DFT results

formula & space group & functional & result \\
\hline
Al5H6C3(PO4)5 & P21, #4 & HSE & calculated minimum direct band gap 6.51 eV; density 2.10 g/cc; E_hull (compound itself excluded from the hull) 26 meV per atom \\
Hf5GaGe3(10-10) slab & P63/mcm, #193 & r²SCAN & work function Φ 4.41 eV \\